Calculated properties

compound	symmetry	system	functional	remark	result	observed
rhombohedral perovskite lanthanum chromite	-	-	HSE06 hybrid DFT	not the ground state	computed electronic band gap 3.63 eV	LaCrO3 (Pnma): band gap 3.21 eV (powder)
Zr2BiSb	R3m, rhombohedral	under uniaxial strain of -0.75% in the [0001] direction	r2SCAN meta-GGA	-	length of lattice vector a 4.101 angstrom; length of lattice vector c 21.24 angstrom; mass density 8.265 g/cm³; nearest-neighbor distance averaged over all atoms 2.907 angstrom; shortest bond length from Zr to its first coordination sphere 2.858 angstrom; first-shell Zr bond distance (max.) 3.062 angstrom	-
Rh3PtAl4	Pmmm, orthorhombic	external pressure of 1.5 GPa	r2SCAN meta-GGA	-	volume 13.4 Å^3/atom	-
In5AlN5As	P3m1, trigonal	-	DFT (PBEsol)	-	θD^el 304.7 K	-
zinc blende beryllium selenide	F-43m, cubic	-	DFT-LDA	-	volume 16.5 Å^3/atom	-
Ba2SrO3	Immm	-	WC	-	CBM effective mass 0.47 m0	-
Sc4N2O3	C2/m, monoclinic	-	HLE17	-	computed Eg^dir 2.394 eV	-
perovskite potassium tantalate	-	-1.5% (110) biaxial strain	DFT (PBEsol)	-	min. optical phonon freq. at Γ (imag. as negative) 62.82 cm⁻¹	-
CsAuCdSe2	Cmme	+0.75% biaxial strain in the (001) plane	DFT (PBEsol)	-	min. optical phonon freq. at Γ (imag. as negative) 27.25 cm⁻¹; average high-frequency dielectric constant 5.939; directionally averaged long-wavelength refractive index 2.437	-
SnSi7	Cm	-	GFN1-xTB (tight binding)	-	computed electronic band gap 0.17 eV	-
Sr2PbSnO6	P21/c, monoclinic	external pressure of 12 GPa	DFT (PBEsol)	-	volume 12.9 Å^3/atom	-
AgAl2O3Br	Cm, monoclinic	-	DFT (PBEsol)	-	θD^el 304.6 K	-
Ti2Ge2O7	C2/m, monoclinic	-	r2SCAN meta-GGA	doubtful: it relaxed to a cell whose proportions differ from the given one's by over 8%	volume 11.9 Å^3/atom	-
GaAl3PNAs2	Cm, monoclinic	-	rSCAN	-	volume 18.5 Å^3/atom	-
CoMo3	Immm	+0.5% uniaxial strain along [001]	DFT-LDA	-	density of states within about 0.2 eV of the Fermi energy 1.245 states/eV per atom; average Fermi velocity 2.974 10⁵ m/s; DOS spin polarization near EF -20.11 %; largest on-site spin moment 0.923 Bohr magnetons	-
WRu3Al2	P4/mmm, tetragonal	-2% (100) biaxial strain	PET-OMat-S (machine-learned potential)	-	min. optical phonon freq. at Γ (imag. as negative) 104.5 cm⁻¹	-